the reaction MoO(N(CH3)2)* → Mo(N(CH3)2)* + O* on Mo(111) was studied in harmonic transition-state theory on rev-vdW-DF2 (remark: this method missed its lab check on barriers), where its log10 of the rate constant of the forward reaction in s⁻¹ at 200 °C equals 3.3, its log10 of the rate constant of the forward reaction in s⁻¹ at 300 °C equals 5.0, its log10 of the rate constant of the forward reaction in s⁻¹ at 400 °C equals 6.2 and its log10 of the reverse rate constant in s⁻¹ at 300 °C, per site at unit coverages equals 7.2.
CH3C(C)CHCCH3(a) → CH3C(C)CHCCH2(a) + H(a) on the Ru(0001) facet was studied in harmonic transition-state theory on RPBE//rev-vdW-DF2, where its log10 of the rate constant of the forward reaction in s⁻¹ at 200 °C equals 10.0, its log10 of the rate constant of the forward reaction in s⁻¹ at 300 °C equals 10.5, its log10 of the rate constant of the forward reaction in s⁻¹ at 400 °C equals 10.9 and its log10 of the reverse rate constant in s⁻¹ at 300 °C, per site at unit coverages equals 7.9.
AlClI2* → AlI2* + Cl* on the Al-terminated θ-CuAl2(001) surface was studied in harmonic transition-state theory on rev-vdW-DF2 (remark: this method missed its lab check on barriers), where its log10 of the rate constant of the forward reaction in s⁻¹ at 200 °C equals 9.1, its log10 of the rate constant of the forward reaction in s⁻¹ at 300 °C equals 9.7, its log10 of the rate constant of the forward reaction in s⁻¹ at 400 °C equals 10.1, its log10 of the reverse rate constant in s⁻¹ at 300 °C, per site at unit coverages equals 9.4 and its log10 of the reaction probability per gas-surface collision at 300 °C equals 0.0.
the reaction CH3CHCH* → CH2CHCH* + H* on Si-terminated CoSi2(111) was studied in harmonic transition-state theory on r2SCAN+rVV10//rev-vdW-DF2 (remark: the same calculation in rev-vdW-DF2 missed its lab check on barriers), where its log10 of the rate constant of the forward reaction in s⁻¹ at 200 °C equals 0.4, its log10 of the rate constant of the forward reaction in s⁻¹ at 300 °C equals 2.7, its log10 of the rate constant of the forward reaction in s⁻¹ at 400 °C equals 4.2 and its log10 of the reverse rate constant in s⁻¹ at 300 °C, per site at unit coverages equals 3.0.
Within harmonic transition-state theory on optB88-vdW//rev-vdW-DF2, the formation of cyclo[C(CH3)(SiI2)CHCHCHCH]* and I* from cyclo[C(CH3)(SiI3)CHCHCHCH]* on the Si termination of PtSi(011) (lattice constants b < a < c) (remark: the same calculation in rev-vdW-DF2 missed its lab check on barriers) is found to have a log10 of the rate constant of the forward reaction in s⁻¹ at 200 °C of 8.1, a log10 of the rate constant of the forward reaction in s⁻¹ at 300 °C of 9.0, a log10 of the rate constant of the forward reaction in s⁻¹ at 400 °C of 9.7, a log10 of the reverse rate constant in s⁻¹ at 300 °C, per site at unit coverages of -6.0 and a log10 of the reaction probability per gas-surface collision at 300 °C of 0.0.
the reaction NH2N* → NHN* + H* on Cu(111) was studied in harmonic transition-state theory on rev-vdW-DF2 (remark: this method missed its lab check on barriers), where its log10 of the rate constant of the forward reaction in s⁻¹ at 200 °C equals 0.9, its log10 of the rate constant of the forward reaction in s⁻¹ at 300 °C equals 3.0, its log10 of the rate constant of the forward reaction in s⁻¹ at 400 °C equals 4.4 and its log10 of the reverse rate constant in s⁻¹ at 300 °C, per site at unit coverages equals 5.9.
the elementary step BH3* → BH2* + H* on F-covered Ir(111) with 7.8 preadsorbed F atoms per nm² (simulation cell of 1.03 nm² in the surface plane) was studied in harmonic transition-state theory on RPBE//rev-vdW-DF2 (remark: no saddle was found on the path), where its log10 of the rate constant of the forward reaction in s⁻¹ at 200 °C equals 11.3, its log10 of the rate constant of the forward reaction in s⁻¹ at 300 °C equals 11.7, its log10 of the rate constant of the forward reaction in s⁻¹ at 400 °C equals 12.1 and its log10 of the reverse rate constant in s⁻¹ at 300 °C, per site at unit coverages equals 13.0.
Within harmonic transition-state theory on RPBE//rev-vdW-DF2, the surface reaction CHNC(CH3)NC* + O* ⟶ CNC(CH3)NC* + OH* on the Rh(111) slab is found to have a log₁₀(k_1/s⁻¹), forward step, per site with θ = 1 for each adsorbed reactant, T = 200 °C of -1.5, a log₁₀(k_1/s⁻¹), forward step, per site with θ = 1 for each adsorbed reactant, T = 300 °C of 1.2, a log₁₀(k_1/s⁻¹), forward step, per site with θ = 1 for each adsorbed reactant, T = 400 °C of 3.1 and a log10 of the reverse rate constant in s⁻¹ at 300 °C, per site at unit coverages of -1.4.
Within harmonic transition-state theory on rev-vdW-DF2, the surface reaction AlHBr* → AlBr* + H* on the Al-terminated γ-TiAl(110) surface (remark: this method missed its lab check on barriers; no saddle was found on the path) is found to have a log10 of the rate constant of the forward reaction in s⁻¹ at 200 °C of 12.9, a log10 of the rate constant of the forward reaction in s⁻¹ at 300 °C of 13.1, a log10 of the rate constant of the forward reaction in s⁻¹ at 400 °C of 13.1 and a log10 of the reverse rate constant in s⁻¹ at 300 °C, per site at unit coverages of 8.4.
the surface reaction Ta(NH)I4* → TaI4* + NH* on the N termination of ε-phase TaN(10-11) was studied in harmonic transition-state theory on RPBE//rev-vdW-DF2, where its log10 of the rate constant of the forward reaction in s⁻¹ at 200 °C equals 1.2, its log10 of the rate constant of the forward reaction in s⁻¹ at 300 °C equals 3.2, its log10 of the rate constant of the forward reaction in s⁻¹ at 400 °C equals 4.6 and its log10 of the reverse rate constant in s⁻¹ at 300 °C, per site at unit coverages equals 0.7.
the reaction AlH(N(CH3)2)* → Al(N(CH3)2)* + H* on Al-terminated Al3Ta(110) was studied in harmonic transition-state theory on RPBE//rev-vdW-DF2, where its log10 of the rate constant of the forward reaction in s⁻¹ at 200 °C equals 4.8, its log10 of the rate constant of the forward reaction in s⁻¹ at 300 °C equals 6.2 and its log10 of the rate constant of the forward reaction in s⁻¹ at 400 °C equals 7.2.
the reaction WCl* + H* → W* + HCl* on W(110) was studied in harmonic transition-state theory on rev-vdW-DF2 (remark: this method missed its lab check on barriers; only an estimate, as no saddle converged), where its log₁₀(k_1/s⁻¹), forward step, per site with θ = 1 for each adsorbed reactant, T = 200 °C equals -11.0, its log₁₀(k_1/s⁻¹), forward step, per site with θ = 1 for each adsorbed reactant, T = 300 °C equals -6.4, its log₁₀(k_1/s⁻¹), forward step, per site with θ = 1 for each adsorbed reactant, T = 400 °C equals -3.4 and its log10 of the reverse rate constant in s⁻¹ at 300 °C, per site at unit coverages equals 13.1.
the reaction SiCl2N(CH3)2* → N(CH3)2* + SiCl2* on Si/Ti-terminated C54-TiSi2(131) (axes a < b < c) was studied in harmonic transition-state theory on rev-vdW-DF2 (remark: this method missed its lab check on barriers), where its log10 of the rate constant of the forward reaction in s⁻¹ at 200 °C equals 3.3, its log10 of the rate constant of the forward reaction in s⁻¹ at 300 °C equals 5.1, its log10 of the rate constant of the forward reaction in s⁻¹ at 400 °C equals 6.3 and its log10 of the reverse rate constant in s⁻¹ at 300 °C, per site at unit coverages equals -1.1.
the decomposition of chemisorbed or physisorbed CHOH to surface-bound COH and H on Al/Ir-terminated IrAl(110) was studied in harmonic transition-state theory on optB88-vdW//rev-vdW-DF2 (remark: the same calculation in rev-vdW-DF2 missed its lab check on barriers), where its log10 of the rate constant of the forward reaction in s⁻¹ at 200 °C equals 2.4, its log10 of the rate constant of the forward reaction in s⁻¹ at 300 °C equals 4.2, its log10 of the rate constant of the forward reaction in s⁻¹ at 400 °C equals 5.6 and its log10 of the reverse rate constant in s⁻¹ at 300 °C, per site at unit coverages equals 1.4.
cleavage of bromine from surface-bound SiBr2I2, with SiBrI2 and Br both staying adsorbed, on TaSi2(10-12) terminated by silicon was studied in harmonic transition-state theory on rev-vdW-DF2 (remark: this method missed its lab check on barriers; the path may rise further; only an estimate, as no saddle converged; further bonds break past the saddle), where its log10 of the rate constant of the forward reaction in s⁻¹ at 200 °C equals 10.4, its log10 of the rate constant of the forward reaction in s⁻¹ at 300 °C equals 10.8, its log10 of the rate constant of the forward reaction in s⁻¹ at 400 °C equals 11.1, its log10 of the reverse rate constant in s⁻¹ at 300 °C, per site at unit coverages equals -2.8 and its log10 of the reaction probability per gas-surface collision at 300 °C equals -1.3.
the reaction cyclo[C(CH2CH3)CH2CH2CH2CH2]* → cyclo[C(CH2CH3)CH2CH2CH2CH]* + H* on Si-terminated IrSi(011) (axes b < a < c) was studied in harmonic transition-state theory on rev-vdW-DF2 (remark: this method missed its lab check on barriers), where its log10 of the rate constant of the forward reaction in s⁻¹ at 200 °C equals 3.9, its log10 of the rate constant of the forward reaction in s⁻¹ at 300 °C equals 5.5, its log10 of the rate constant of the forward reaction in s⁻¹ at 400 °C equals 6.7 and its log10 of the reverse rate constant in s⁻¹ at 300 °C, per site at unit coverages equals 7.9.